{"compound": "C22H32Se4", "space_group": "P-1, No. 2", "system": "using the C22H32S4 cell parameters", "method": "r2SCAN+D3(BJ)-ATM", "remark": "doubtful", "conduction-band effective mass [m0]": 3.79}
{"compound": "GaCuMgTe3", "space_group": "Cm, No. 8", "method": "N12", "remark": "doubtful", "hole conductivity effective mass (directional harmonic mean) [m0]": 0.206}
{"compound": "HgInPTe", "space_group": "R3m", "method": "SOGGA", "bulk modulus [GPa]": 54}
{"compound": "SnCdSi2O7", "space_group": "C2, No. 5", "method": "MACE-MPA-0 (machine-learned potential)", "lowest Γ-point phonon frequency excluding acoustic modes (imaginary reported as negative) [cm-1]": 46.74}
{"compound": "Co2La2O5", "space_group": "Pbam, No. 55", "method": "r2SCAN", "calculated E_gap [eV]": 0.0}
{"compound": "Mo4AgGeC2", "space_group": "P-6m2", "method": "rev-vdW-DF2", "formation energy [eV/atom]": 0.0}
{"compound": "rock-salt ScP", "space_group": "Fm-3m", "method": "MACE-MPA-0 (machine-learned potential)", "longitudinal acoustic velocity (polycrystalline average) [km/s]": 7.710, "shear sound speed (polycrystalline) [km/s]": 4.683, "Debye temperature derived from elastic moduli [K]": 580.0}
{"compound": "Cd2Zn3Ga3", "space_group": "R32", "method": "r2SCAN", "volume [Å³/atom]": 18}
{"compound": "B4NP2Sb", "space_group": "Pmm2, No. 25", "method": "PET-MAD-S 1.6 (machine-learned potential)", "lowest Γ-point phonon frequency excluding acoustic modes (imaginary reported as negative) [cm-1]": -247.2}
{"compound": "Pd4NdCa3", "space_group": "P4/mmm, No. 123", "method": "MACE-MPA-0 (machine-learned potential)", "formation energy [eV/atom]": -0.7}
{"compound": "Al6N5As", "space_group": "R3, No. 146", "method": "rSCAN", "remark": "doubtful: it includes the strain energy of another functional's geometry", "formation energy [eV/atom]": -1.3}
{"compound": "In5CsS8", "space_group": "C2/m, No. 12", "method": "MACE-MPA-0 (machine-learned potential)", "formation energy [eV/atom]": -0.7}
{"compound": "Mo3NbHf2", "space_group": "R-3m, No. 166", "method": "PET-MAD-S 1.6 (machine-learned potential)", "formation energy [eV/atom]": -0.1}
{"compound": "OsMnBaO6", "space_group": "P-31m, No. 162", "method": "PBEsol", "formation energy [eV/atom]": -1.7}
{"compound": "Al9Cu4Pt2", "space_group": "P-3m1, No. 164", "method": "LDA", "remark": "doubtful: it includes the strain energy of another functional's geometry", "formation energy [eV/atom]": -0.5}
{"compound": "Rh2MnTi", "space_group": "P4/mmm, No. 123", "method": "PET-OMat-S (machine-learned potential)", "remark": "not the ground state; without LO-TO splitting", "highest Γ-point phonon frequency [cm-1]": 242}
{"compound": "Sc3InGa2Al4Sb10", "space_group": "C2", "method": "HSE06", "calculated direct band gap [eV]": 1.148}
{"compound": "LaSO", "space_group": "Cmce, No. 64", "method": "r2SCAN", "remark": "doubtful", "hole conductivity effective mass (directional harmonic mean) [m0]": 0.933}
{"compound": "Ni7Fe3", "space_group": "C2/m, No. 12", "method": "r2SCAN", "density of states within about 0.2 eV of the Fermi energy [states/eV per atom]": 0.643, "electron spin polarization in an energy window around EF [%]": -56.01, "max. atomic spin moment ms [μ_B]": 3.188}
{"compound": "Sn2Ge2Si3", "space_group": "R3m, No. 160", "method": "PBEsol", "formation energy [eV/atom]": 0.1}
{"compound": "PbIr2B2", "space_group": "I4/mmm, No. 139", "system": "using the Ir2GaB2 cell parameters", "method": "LDA", "density of states within about 0.2 eV of the Fermi energy [states/eV per atom]": 0.368}
{"compound": "LiGaSnSe4", "space_group": "Ama2", "method": "HSE06", "calculated E_gap [eV]": 1.2}
{"compound": "Pt2Cu3", "space_group": "I4/mmm", "method": "optB88-vdW", "formation energy [eV/atom]": -0.1}
{"compound": "Co4Nb4SiGe3", "space_group": "P-43m, No. 215", "method": "PET-OMat-S (machine-learned potential)", "formation energy [eV/atom]": -0.5}
{"compound": "GaZn2Y3", "space_group": "P-3m1, No. 164", "system": "+2.4% biaxial strain parallel to (0001), zero out-of-plane strain", "method": "rev-vdW-DF2", "calculated E_gap [eV]": 0.0}
{"compound": "NiAu2CuSn4", "space_group": "C2/m", "method": "r2SCAN", "volume [Å³/atom]": 20}
{"compound": "Cu6PbO8", "space_group": "Fm-3m", "system": "at 6 GPa", "observed": "Cu6PbO8 (murdochite, Fm-3m) at ambient pressure: a = 9.21 Å, density 6.1 g/cm³ (calculated from unit cell, X-ray)", "method": "r2SCAN", "unit cell dimension a [angstrom]": 9.127, "calculated density [g/cm³]": 6.260, "average nearest-neighbor distance ⟨dNN⟩ [angstrom]": 1.922, "mean bond length between the Pb site and its 8 nearest neighbours [angstrom]": 2.278}
{"compound": "NbNO2F6", "space_group": "C2/m, No. 12", "system": "using the VNO2F6 cell parameters", "method": "BEEF-vdW", "calculated direct band gap [eV]": 3.313}
{"compound": "Sn2AlNi9", "space_group": "I4/mmm, No. 139", "system": "I4/mmm-ordered, unlike-pair fraction 67%", "method": "GAM", "density of states within about 0.4 eV of the Fermi energy [states/eV per atom]": 1.008, "electron spin polarization in an energy window around EF [%]": -15.39, "max. atomic spin moment ms [μ_B]": 0.126}
{"compound": "USnS", "space_group": "P4/nmm", "method": "rVV10", "volume [Å³/atom]": 24}
{"compound": "VW3Se8", "space_group": "P-6m2, No. 187", "method": "HSE06", "remark": "doubtful: it includes the strain energy of another functional's geometry", "formation energy [eV/atom]": -0.7}
{"compound": "LuCaLiF6", "space_group": "P3, No. 143", "method": "PET-MAD-S 1.6 (machine-learned potential)", "remark": "without LO-TO splitting", "highest Γ-point phonon frequency [cm-1]": 448}